Calculated properties

Na2Cu2CrTe4 (C2/m) by PET-OMat-S (machine-learned potential) -> formation energy -0.41 eV/atom
Cs3InF4 (R3m) by r²SCAN -> orientationally averaged effective hole mass (harmonic average) 3.765 m_e
Sr2Pd3CuBi4 (P-4m2), -2.4% strain applied along the [100] axis by PBEsol -> electronic density of states near the Fermi level (within about 0.2 eV) 0.445 states/eV per atom, stress along the uniaxial loading direction (positive for tension) -0.873 GPa
Ba3Hf2S7 (I4/mmm), +1.2% shear, axes [110] and [001] by SevenNet-0 (machine-learned potential) -> E_strained − E_unstrained 0.235 meV atom⁻¹, shear stress 0.230 GPa
Co2Pt3Cu2 (R3m) by PET-OMat-S (machine-learned potential) -> lowest zone-center optical phonon frequency (negative if imaginary) 38.62 cm^-1
Hf3PdCoAuAl3 (P-6) by r²SCAN -> average volume per atom 16.9 A^3/atom
Zr3Rh (Pm-3n) by MS-B86bl -> computed bandgap 0.00 eV [experiment: Zr3Rh (phase not stated): band gap 0 eV (a metal, no gap)]
CuMg3O4 (R-3m) by PBEsol -> electronic density of states near the Fermi level (within about 0.2 eV) 0.512 states/eV per atom, near-EF spin polarization -99.99 %, maximum spin magnetic moment on a single atom 0.629 μ_B